{"formula": "Mn1 Ni2 Pd2 Pt3", "sg": "Cmmm, orthorhombic", "xc": "LDA (VWN)", "calculated band gap [eV]": 0.00}
{"formula": "Ba1 O6 Sr1 Zr2", "sg": "Fm-3m, cubic", "xc": "vdW-DF", "calculated band gap [eV]": 3.32}
{"formula": "B20 manganese silicide", "sg": "P213, cubic", "xc": "TPSS", "calculated band gap [eV]": 0.00, "experiment": "band gap 0 eV (a metal, no gap)"}
{"formula": "rutile titanium(IV) oxide", "case": "(001) plane strained biaxially by +2.4%", "xc": "HSE03", "calculated band gap [eV]": 3.07, "experiment": "unstrained TiO2 (rutile, P42/mnm): band gap 3.0 eV"}
{"formula": "Al1 Bi2 Fe1 O6", "sg": "R3, rhombohedral", "xc": "DFT-PBEsol", "calculated band gap [eV]": 0.91}
{"formula": "Al2 S1 Te1", "sg": "Fmmm, orthorhombic", "case": "at a pressure of 3 GPa", "xc": "SCAN", "calculated band gap [eV]": 0.00}
{"formula": "lithium metatantalate", "sg": "R-3c, rhombohedral", "xc": "DFT-r2SCAN", "calculated band gap [eV]": 3.79, "experiment": "LiTaO3 (R3c): band gap 4.8 eV"}
{"formula": "Hf3 S8 Zr1", "sg": "C2/m, monoclinic", "case": "+1% strain applied along the [001] axis", "xc": "HSE06@PBE", "calculated band gap [eV]": 1.71}
{"formula": "Se1 Te3 W2", "sg": "P3m1, trigonal", "case": "at a pressure of 1.5 GPa", "xc": "DFT (LDA)", "calculated band gap [eV]": 0.52}
{"formula": "In1 N2 Sc1", "sg": "P3m1, trigonal", "case": "in the unit cell of ScGaN2", "xc": "DFT-HSE06", "calculated band gap [eV]": 2.99}
{"formula": "Cu2 Hf1 Zr3", "sg": "P2/m, monoclinic", "case": "+3% shear deformation between [001] and [010]", "xc": "DFT-r2SCAN", "calculated band gap [eV]": 0.00}
{"formula": "Mg3 S7 Se1 Zn5", "sg": "P3m1, trigonal", "case": "(11-20) plane strained biaxially by -2%", "xc": "DFT-PBEsol", "calculated band gap [eV]": 1.68}
{"formula": "Cd1 S2 Zn1", "sg": "P3m1, trigonal", "xc": "DFT-PBEsol", "calculated band gap [eV]": 1.31}
{"formula": "Ca1 Co1 Cr4 O8", "sg": "F-43m, cubic", "xc": "mBJ", "remark": "not the ground state", "calculated band gap [eV]": 2.87}
{"formula": "Al4AsSb3", "sg": "Amm2", "xc": "DFT-HSE06", "calculated band gap [eV]": 1.14}
{"formula": "In2 N5 Sc3", "sg": "I4/mmm, tetragonal", "xc": "PBE0", "calculated band gap [eV]": 2.06}
{"formula": "O5 Ti1 W1", "sg": "I4mm, tetragonal", "xc": "HSEsol", "calculated band gap [eV]": 1.96}
{"formula": "YGaN2", "sg": "P3m1", "xc": "GW (G₀W₀@PBE)", "calculated band gap [eV]": 1.54}
{"formula": "Al3 As2 Sb1", "sg": "P3m1, trigonal", "xc": "GW (G₀W₀@PBE)", "calculated band gap [eV]": 1.27}
{"formula": "Fe2 Ti1 V1", "sg": "P4/mmm, tetragonal", "xc": "LAK", "remark": "doubtful", "calculated band gap [eV]": 0.00}
{"formula": "C6 Ge1 Si3", "sg": "Cm, monoclinic", "case": "(010) plane strained biaxially by +2.4%", "xc": "PBE+D3", "calculated band gap [eV]": 0.00}
{"formula": "Al3 As2 P1", "sg": "I-4m2, tetragonal", "xc": "r2SCAN+rVV10", "calculated band gap [eV]": 1.73}
{"formula": "Hg1 Ni2 Sb4 Zn1", "sg": "P-3m1, trigonal", "xc": "DFT-r2SCAN", "calculated band gap [eV]": 0.00}
{"formula": "Ge5Si", "sg": "P-3m1", "case": "-1% biaxial strain in the (0001) plane", "xc": "r2SCANh", "calculated band gap [eV]": 0.78}
{"formula": "Mg3 Se2 Sn2 Te3", "sg": "I4mm, tetragonal", "case": "at a pressure of 2 GPa", "xc": "DFT-PBE", "calculated band gap [eV]": 0.00}
{"formula": "lead zirconate titanate 50/50", "sg": "P4/mmm, tetragonal", "xc": "PBE+rVV10L+U", "calculated band gap [eV]": 2.26}
{"formula": "Cl3 Cs2 I3 Tl2", "sg": "R3m, rhombohedral", "case": "(0001) plane strained biaxially by -1%", "xc": "GLLB-SC", "calculated band gap [eV]": 0.94}
{"formula": "Bi1 Ca1 La1", "sg": "I4/mmm, tetragonal", "xc": "AM05", "calculated band gap [eV]": 0.00}
{"formula": "tungsten digermanide", "sg": "I4/mmm, tetragonal", "case": "in the unit cell of WSi2", "xc": "DFT-PBE", "calculated band gap [eV]": 0.00}
{"formula": "Cu1 Ga2 In1 O4", "sg": "P-6m2, hexagonal", "case": "(10-10)-plane biaxial strain: +1.6%, cell clamped out of plane", "xc": "DFT-PBE", "calculated band gap [eV]": 0.00}
{"formula": "calcium titanium trioxide", "sg": "R-3, rhombohedral", "xc": "rev-vdW-DF2", "calculated band gap [eV]": 3.70, "experiment": "CaTiO3 (Pnma): band gap 3.6 eV (approximate)"}
{"formula": "S1 Sb2 Te2", "sg": "R3m, rhombohedral", "case": "at a pressure of 6 GPa", "xc": "PBEsol+D3(BJ)", "calculated band gap [eV]": 0.00}